## PbCa<sub>2</sub>Ba (Cmcm, No. 63)
hybrid DFT (HSE06) results
calculated E<sub>g</sub>: 0.0 eV

## Zn<sub>5</sub>Zr<sub>4</sub>Ca (P4/mmm, No. 123), (101) surface, 9.9 Å film
DFT (r2SCAN) results
calculated E<sub>g</sub>: 0.0 eV

## CoHgS<sub>2</sub> (R-3m, No. 166)
hybrid DFT (HSE06) results
calculated E<sub>g</sub>: 0.0 eV

## Al<sub>2</sub>AuRh<sub>2</sub>MnTi<sub>2</sub> (P-4m2, No. 115)
r²SCAN+rVV10 results
calculated E<sub>g</sub>: 0.0 eV

## CdCN<sub>2</sub> (R-3m, No. 166)
hybrid DFT (HSE06) results
calculated E<sub>g</sub>: 3.6 eV

## Ni<sub>2</sub>Fe<sub>2</sub>Mn (R-3m, No. 166), (0001) surface, 4.0 Å film
r²SCAN+rVV10 results
calculated E<sub>g</sub>: 0.0 eV

## MoW<sub>5</sub> (P4/mmm, No. 123)
MS0 results
calculated E<sub>g</sub>: 0.0 eV

## WYO<sub>4</sub> (Cmmm, No. 65)
hybrid DFT (HSE06) results
calculated E<sub>g</sub>: 0.0 eV

## K3In2Br5 (I4/mmm)
HSEsol results
calculated E<sub>g</sub>: 2.4 eV

## CsO<sub>4</sub>Br (I4<sub>1</sub>/amd, No. 141), (001) surface, 14.8 Å film
DFT (r2SCAN) results
calculated E<sub>g</sub>: 4.3 eV

## ScS<sub>3</sub> (P2<sub>1</sub>/m, No. 11)
r²SCAN+rVV10 results
calculated E<sub>g</sub>: 0.0 eV

## hexagonal LaBr<sub>3</sub> (P6<sub>3</sub>/m, No. 176), (0001) surface, 11.1 Å film
DFT (r2SCAN) results
calculated E<sub>g</sub>: 3.3 eV
experiment: bulk LaBr3 (P63/m): band gap 5.3 eV